DFT results

crystal  space group  case  functional  remark  result
hexagonal Al₃Ir  P6₃/mmc, no. 194  free-standing (101̄0) nanofilm (thickness 0.46 nm), conduction along [12̄10] at 300 K, 4 layers of atoms, each face ending in aluminum  PBEsol on rescaled r2SCAN geometries  not checked against measurements; partly reconstructed from the ideal cut  ballistic conductance per unit width for a Fermi level shift of -0.2 eV 3.92 G₀/nm; ballistic conductance per unit width for a Fermi level shift of -0.1 eV 3.62 G₀/nm; ballistic conductance per unit width for a Fermi level shift of +0.1 eV 3.52 G₀/nm; ballistic conductance per unit width for a Fermi level shift of +0.2 eV 3.34 G₀/nm
monoclinic ZrO₂  -  H interstitial paired with Al on the Zr site (Hᵢ–Al_{Zr}), charge -1, spin 1/2, about C1 symmetry, nucleus: Zr with 7 O at 2.07 to 2.32 Å, 3.32 Å from the atom with the most spin  r2SCAN on HSE06 geometries  this charge is never the stable one  integrated spin magnetization in the atom's Voronoi volume 0.076 electrons
interstitial N atom in the vicinity of the a-HfO₂/a-In₃GaZn₂O₈ interface  -  0.6 Å into the amorphous In3GaZn2O8 from interface 2, bonded to 2 O at charge +3, bonded to 2 Hf + 1 In + 1 O at charge -1, Fermi level at the VBM of amorphous In3GaZn2O8, against N2 molecules  r2SCAN  one site in one model; includes a wider rearrangement of the stack; not converged with the cell's size; not checked against measurements  formation energy (q = +3) 0.77 eV; formation energy (q = +2) 1.38 eV; formation energy (q = +1) 2.45 eV
substitutional Cu on an Ga site near the amorphous SiO₂/amorphous InGaZnO₄ interface  -  2.8 Å deep in a-InGaZnO₄, measured from interface 1  r2SCAN  one site in one model; a metastable level in HSE06; the glass itself may hold the carrier; involves a charge at which the stack's own anions bond to each other  defect level (+1/0) above E_V of a-InGaZnO₄ 0.01 eV
clean (101̄0) surface of GaN  -  C atom (in C5H7O2; bonded to O and 2 C; one of 2 alike) of reacted acetylacetone (enol) (split into C5H7O2 (on Ga) and H (on N)), coverage 1.01 × 10¹⁴ cm⁻²  r2SCAN ΔSCF on r2SCAN+rVV10 geometries  not checked against measurements; other products may be lower  initial-state part of the C 1s shift (relative to C bonded to O and 2 C in gaseous Hacac, C-O 1.25 Å, C-C 1.43 to 1.50 Å) 0.79 eV
amorphous In-Ga-Zn-O (In:Ga:Zn = 5:1:3)  -  O atom (bonded to 3 In and 1 Zn; 3.05 Å from the defect) at interstitial H (charge -1; as a hydroxyl; nearest metals Zn at 2.6 Å, Zn at 2.6 Å, In at 2.6 Å, In at 2.6 Å and Ga at 2.7 Å)  r2SCAN  such values missed their lab check; a learned potential made the glass; metals trap two of the electrons, and in HSE06 such forms are almost never as stable as charge +1; includes a lasting rearrangement of the glass  oxygen-17 quadrupolar coupling C_Q -2.06 MHz; quadrupole asymmetry parameter η 0.26
bixbyite In2O3  Ia-3  interstitial N, charge +3, no free-carrier scattering  HSE06 (partly with r2SCAN force constants) + T-matrix and Boltzmann transport  the same calculation in r2SCAN missed its lab check on dopants that give free carriers; the defect's scattering is probably a little low; rough, as an atom is too loosely held to be harmonic  defect concentration for a 10% reduction in lattice thermal conductivity at 300 K 2.7e+19 cm⁻³; defect concentration for a 50% reduction in lattice thermal conductivity at 300 K 4.8e+20 cm⁻³
Ga vacancy near the Al₂O₃/Ga-terminated GaAs(001) interface  -  0.8 Å into the GaAs from interface 1, the upper cation-terminated (001) face of GaAs against Al2O3, at a site bonded to 2 As + 2 O, Fermi level at the VBM of GaAs, against α-Ga  r2SCAN  one site in one model; not checked against measurements  formation energy (q = 0) 3.68 eV; formation energy (q = -1) 3.33 eV; formation energy (q = -2) 4.26 eV; formation energy (q = -3) 5.32 eV
reaction Si2H6* → 2 SiH3* on Si-terminated PtSi(011) (axes b < a < c) precovered with 3.8 CH2CHCH2 per nm²  -  periodic surface cell of 1.58 square nanometres  harmonic transition-state theory on rev-vdW-DF2  this method missed its lab check on clean surfaces' barriers; the barrier may be too high, as the path starts above the reactants' lowest state  log10 of the forward rate coefficient in s⁻¹ at 200 °C -2.1; log10 of the forward rate coefficient in s⁻¹ at 300 °C 0.2; log10 of the forward rate coefficient in s⁻¹ at 400 °C 1.8; log10 of the reverse reaction rate per site in s⁻¹ at unit coverages and 300 °C -4.8; log10 γ (reaction probability per gas-phase collision with the surface, no blocking by the layer, 300 °C) -11.9
diffusion of the interstitial C along the coincidence interface of Al-terminated θ-CuAl2(001) with two sheets of graphene  -  matched at 3:20 surface cells, rotated by 15°, graphene strained by 3.5% and -0.4%  rev-vdW-DF2  the same calculation in r2SCAN missed its lab check; an idealized interface  migration energy along [010] 1.07 eV; migration energy along [1̄00] 1.07 eV; lowest-direction migration energy relative to bulk 0.28 eV; migration barrier in the easiest direction minus the bulk's, plus the segregation energy 0.44 eV
interstitial H in amorphous In-La oxide (In:La = 5:1)  -  charge -1, as a hydroxyl whose O is bonded to In at 2.13 Å, In at 2.43 Å, La at 2.50 Å, with the next O 1.6 Å from H  r2SCAN  a learned potential made the glass; this method's wavenumbers just missed their lab check  O-H stretching vibration wavenumber without anharmonic correction 3098 cm^-1; oxygen–hydrogen bond length 0.993 angstrom; Bader charge on H 0.60 e
the aqueous cleavage of the Si-Ge bond of SiH(GeH3)F-GeH3 (a cluster model of SiGe) by HF  -  3 further explicit waters, etchant at 1 mol/L, associative path  ωB97M-V/C-PCM//B3LYP-D4  this method missed its lab check; the change with temperature is unreliable; ωB97M-V's barriers for Ge and SiGe are far above those from measured etch rates  log₁₀(k_TST/s⁻¹) per bond (80 °C, [etchant] = 1 M) -1.7
the reactant complex of the gas-phase ligand exchange MoH2(EtCp)2 + Al(CH3)3 → MoH(EtCp)2(CH3) + AlH(CH3)2  -  singlet  ωB97X-D3(BJ)  -  molybdenum–hydrogen distance for the bond that the reaction cleaves 1.70 angstrom; Mayer bond order of the reaction's scissile Mo–H bond 0.65; aluminum–carbon distance for the bond that the reaction cleaves 1.98 angstrom; Mayer bond order of the reaction's scissile Al–C bond 1.06; Mo–C separation for the bond created by the reaction 3.95 angstrom; Mayer bond order of the new Mo–C bond made by the reaction 0.00
the reaction Zr(N(CH3)2)4* → Zr(CH3NCH2)(N(CH3)2)3* + H* on Al-terminated D023-ZrAl3(110)  -  -  harmonic transition-state theory on optB88-vdW//rev-vdW-DF2  the same calculation in rev-vdW-DF2 missed its lab check on barriers; the barrier may be too low, as DFT didn't follow the whole path  log10 of the forward rate coefficient in s⁻¹ at 200 °C 5.7; log10 of the forward rate coefficient in s⁻¹ at 300 °C 7.0; log10 of the forward rate coefficient in s⁻¹ at 400 °C 7.9; log10 of the reverse reaction rate per site in s⁻¹ at unit coverages and 300 °C 3.3; log10 of the reactive sticking probability at 300 °C 0.0
the reaction Ir(CH2CHCH2)3* → Ir(CH2CHCH2)2* + CH2CHCH2* on Ir(211) precovered with 5.5 H per nm²  -  1.82 nm² cell  r2SCAN+rVV10//rev-vdW-DF2  the same calculation in rev-vdW-DF2 missed its lab check on clean surfaces' barriers; any barrier to entering the layer is left out  apparent activation energy relative to the gas-phase reactant -4.09 eV
interstitial H near the interface of Al2O3 on Si(001)  -  0.2 Å into the amorphous Al2O3 from interface 1, the upper (001) face of Si against Al2O3, bonded to 1 O at charge +1, bonded to 1 Si at charge -1  HSE06  one site in one model; a metastable level; includes a wider rearrangement of the stack; its rebonding leaves an atom further out short of a bond; not converged with the cell's size; its depth differs with its charge; this method missed its lab check; includes rebonding  ΔQ (+1/0) 23.0 amu^½ Å